Computed values

## MgNb₂O₆ [No. 14]
DFT-r2SCAN results
effective hole mass along a direction tilted 4° from the normal to the a–b plane: 3.5 m_e
effective hole mass along a direction 4° from the a axis: 5.8 m_e
hole effective mass along the b axis: 7.3 m_e

## C₆H₈N₂O₆ [No. 15]
r2SCAN+rVV10 results
effective hole mass 7° away from the [101̄] direction: 7.1 m_e
hole effective mass along the b axis: 29 m_e